Simulation summary

Q: What does MACE-MPA-0 (machine-learned potential) give for Ti₂ZnSn in I4/mmm?
A: The B0 is 114 GPa.

Task: estimate the DFT-r2SCAN result for Hf₃TiNi₂Si₄ in Amm2.
Answer: B0 169 GPa